First-principles data

- amorphous InGaZnO4, In atom (bonded to 5 O; 3.73 Å from the defect) at interstitial H (charge -1; as a hydroxyl; nearest metals Zn at 2.4 Å, Ga at 2.4 Å, Zn at 2.5 Å, In at 2.7 Å and In at 2.8 Å): r²SCAN (remark: such values missed their lab check, which had only other elements; a learned potential made the glass; metals trap two of the electrons, and in HSE06 such forms are almost never as stable as charge +1) C_Q (e²qQ/h) of ¹¹⁵In -308 MHz, quadrupole asymmetry parameter η 0.88